orthorhombic Ru6Sc5Ti (Cmmm, no. 65), neutral point defect Va_Ru (next to 6 Ru, 6 Sc and 2 Ti), simulation box of 36 atoms / DFT-r2SCAN / DOS within ~0.4 eV of E_F: 0.707 states/eV per atom